Simulation summary

| Compound | System | Method | Remark | Result |
|---|---|---|---|---|
| interstitial F in the subsurface of Al-terminated NiAl(100) | areal fluorine concentration 1.5 nm⁻², lowest-energy configuration with the atom 2.15–4.3 Å below the surface | r2SCAN+rVV10 on rescaled rev-vdW-DF2 geometries | the same calculation in rev-vdW-DF2 missed its lab check on pure metals; the clean slab may be magnetic | absorption energy (F taken from gaseous HF minus ½ H2, negative if exothermic) 2.88 eV |
| subsurface chlorine occupying an interstitial position in Ti(0001) | areal chlorine concentration 1.9 nm⁻², lowest-energy configuration with the atom in the first 2.15 Å below the surface | r2SCAN+rVV10 on rescaled rev-vdW-DF2 geometries | the same calculation in rev-vdW-DF2 missed its lab check on pure metals; magnetic, but relaxed without spin | absorption energy (Cl taken from gaseous HCl minus ½ H2, negative if exothermic) 0.05 eV; energy relative to Cl on the surface 3.20 eV |
| interstitial H in the subsurface of Al-terminated θ-CuAl2(001) | areal hydrogen concentration 1.4 nm⁻², lowest-energy configuration with the atom in the first 2.15 Å below the surface | rev-vdW-DF2 | this method missed its lab check on pure metals | absorption energy (H taken from gaseous ½ H2, negative if exothermic) 0.41 eV; energy relative to H on the surface 0.46 eV |
| subsurface interstitial F under the Nb(110) surface | 1.6 F atoms/nm², most stable site up to 2.15 Å deep | r2SCAN+rVV10 on rescaled rev-vdW-DF2 geometries | the same calculation in rev-vdW-DF2 missed its lab check on pure metals | absorption energy (F taken from gaseous HF minus ½ H2, negative if exothermic) 1.20 eV; energy relative to F on the surface 3.52 eV |